Calculated properties

compound  space group  case  functional  remark  result
Au2Sn3  #194  -  OFR2  doubtful  mean density of states in a window of roughly ±0.4 eV centred on E_F 0.397 states/eV per atom
Y4RhAl  #216  substitutional Tl on the Al site, 1 in 4  MS0  -  mean density of states in a window of roughly ±0.4 eV centred on E_F 0.755 states/eV per atom
LaIr4B4  #86  neutral interstitial H atom, 36-atom cell  MS1  -  mean density of states in a window of roughly ±0.4 eV centred on E_F 0.305 states/eV per atom
TiIrAl5  #123  neutral Al-site vacancy (12-fold site), 28-atom cell  MS-B86bl  -  mean density of states in a window of roughly ±0.4 eV centred on E_F 0.396 states/eV per atom
Mn2Co8AlIn5  #10  -  HSE06 hybrid DFT  -  mean density of states in a window of roughly ±0.4 eV centred on E_F 0.348 states/eV per atom; near-E_F spin polarization -33.22 %; largest single-site spin moment (m_max) 4.000 μ_B
ScHf2Rh4Zn  #166  substitutional Hg on the Zn site, 1 in 4  rev-vdW-DF2  -  mean density of states in a window of roughly ±0.4 eV centred on E_F 0.563 states/eV per atom
Fe2Pd8Pt  #12  -  AM05  -  mean density of states in a window of roughly ±0.4 eV centred on E_F 0.974 states/eV per atom; near-E_F spin polarization -27.98 %; largest single-site spin moment (m_max) 3.229 μ_B
Cu3Au3In2  #47  -  DFT (PBEsol)  -  mean density of states in a window of roughly ±0.4 eV centred on E_F 0.303 states/eV per atom
Ta3NbCo8  #115  neutral Nb on the Ta site (next to 12 Co and 4 Ta), 24-atom cell  r2SCAN meta-GGA  -  mean density of states in a window of roughly ±0.4 eV centred on E_F 1.003 states/eV per atom; near-E_F spin polarization 2.68 %; net spin magnetization integrated over the cell 25.59 μ_B; largest single-site spin moment (m_max) 1.536 μ_B
CuGa4AlO8  #216  neutral interstitial H atom, 28-atom cell  HSE06 hybrid DFT  doubtful: a missing or small moment may come from starting with too little spin, or none  mean density of states in a window of roughly ±0.4 eV centred on E_F 0.084 states/eV per atom
Ni3Sn2Bi  #63  -  TM  -  mean density of states in a window of roughly ±0.4 eV centred on E_F 0.513 states/eV per atom
NaCl-type scandium monosulfide  -  substitutional vanadium on the Sc site, 1 in 16  HSE06 hybrid DFT  -  mean density of states in a window of roughly ±0.4 eV centred on E_F 0.380 states/eV per atom; near-E_F spin polarization -3.99 %; net spin magnetization integrated over the cell 2.327 μ_B; largest single-site spin moment (m_max) 2.545 μ_B
La3Ru2Sn7  #10  -  HSE06 hybrid DFT  -  mean density of states in a window of roughly ±0.4 eV centred on E_F 0.490 states/eV per atom
AgCuIn4  #66  neutral In on the Ag site, 36-atom cell  HSE06 hybrid DFT  -  mean density of states in a window of roughly ±0.4 eV centred on E_F 0.321 states/eV per atom
CsCl-type TiCo  -  substitutional Pb on the Co site, 1 in 16  DFT (PBEsol)  -  mean density of states in a window of roughly ±0.4 eV centred on E_F 1.152 states/eV per atom; near-E_F spin polarization 7.26 %; net spin magnetization integrated over the cell 10.4 μ_B; largest single-site spin moment (m_max) 0.933 μ_B
LaZnAl  #12  neutral Al-site vacancy, 24-atom cell  DFT (PBEsol)  -  mean density of states in a window of roughly ±0.4 eV centred on E_F 0.679 states/eV per atom
Y6BiSe5  C2/m  neutral N interstitial, 36-atom cell  r2SCAN+SOC  -  mean density of states in a window of roughly ±0.4 eV centred on E_F 0.399 states/eV per atom
Ca2AgZn3Sn4  #21  -  DFT-LDA  -  mean density of states in a window of roughly ±0.4 eV centred on E_F 0.246 states/eV per atom
SrPt3Si2  #191  -  r2SCAN+SOC  -  mean density of states in a window of roughly ±0.4 eV centred on E_F 0.436 states/eV per atom
La4InTe3  #139  -  DFT (PBEsol)  -  mean density of states in a window of roughly ±0.4 eV centred on E_F 0.516 states/eV per atom
VRuTe3  #148  -  HSE06 hybrid DFT  -  mean density of states in a window of roughly ±0.4 eV centred on E_F 0.497 states/eV per atom; near-E_F spin polarization 18.22 %; largest single-site spin moment (m_max) 2.562 μ_B
Ti2FeCoSb2  #160  neutral Sb on the Co site, 24-atom cell  GAM  -  mean density of states in a window of roughly ±0.4 eV centred on E_F 0.387 states/eV per atom; net spin magnetization integrated over the cell 0.000 μ_B; largest single-site spin moment (m_max) 0.006 μ_B
Hf2Mn3Ge  #166  -  TM  -  mean density of states in a window of roughly ±0.4 eV centred on E_F 1.010 states/eV per atom; near-E_F spin polarization 32.78 %; largest single-site spin moment (m_max) 0.814 μ_B
WAl3  #12  substitutional Zr on the W site (11-fold site), 25% Zr  HISS+SOC  -  mean density of states in a window of roughly ±0.4 eV centred on E_F 0.244 states/eV per atom
MgScZr2  Pmm2  neutral Zr vacancy (next to 2 Mg, 4 Sc and 6 Zr), 32-atom cell  DFT (PBEsol)  -  mean density of states in a window of roughly ±0.4 eV centred on E_F 1.192 states/eV per atom
ZrRu3C  #221  substitutional Ta on the Zr site, 1 in 8  DFT-LDA  -  mean density of states in a window of roughly ±0.4 eV centred on E_F 0.347 states/eV per atom
Ni12P5  P-1  -  HSE06 hybrid DFT  -  mean density of states in a window of roughly ±0.4 eV centred on E_F 0.370 states/eV per atom
SnSi5  #156  neutral Si on the Sn site (site 1 of 2), 36-atom cell  HSE06 hybrid DFT  -  mean density of states in a window of roughly ±0.4 eV centred on E_F 0.036 states/eV per atom
SnZnCrSe4  Imma  Au substituting for Sn, 1 in 4  r2SCAN+rVV10  -  mean density of states in a window of roughly ±0.4 eV centred on E_F 0.306 states/eV per atom; near-E_F spin polarization 23.48 %; net spin magnetization integrated over the cell 11.21 μ_B; largest single-site spin moment (m_max) 3.054 μ_B
Ta3Nb8  #12  neutral Nb-site vacancy (next to 4 Nb and 4 Ta), 33-atom cell  HSE06 hybrid DFT  -  mean density of states in a window of roughly ±0.4 eV centred on E_F 1.118 states/eV per atom
Ti2Ir2Co2GaAl  #115  neutral Co on the Ti site (site 2 of 2), 32-atom cell  DFT (PBEsol)  -  mean density of states in a window of roughly ±0.4 eV centred on E_F 0.552 states/eV per atom; near-E_F spin polarization 18.51 %; net spin magnetization integrated over the cell 9.007 μ_B; largest single-site spin moment (m_max) 1.184 μ_B
Ba2CuO3  #71  substitutional Se on the O site (next to 1 Cu), 1 in 15  HSE06 hybrid DFT  -  mean density of states in a window of roughly ±0.4 eV centred on E_F 0.094 states/eV per atom